With r2SCAN+U, we obtain for GaNiF6 in No. 148 a conduction-band effective mass of 23.00 mₑ.
Calculations on UOSeBr in No. 160 with r2SCAN+rVV10 yield a conduction-band effective mass of 3.30 mₑ.